HSE gives Ba3Al5 in P63/mmc a density of states within about 0.4 eV of the Fermi level of 0.355 states/eV per atom.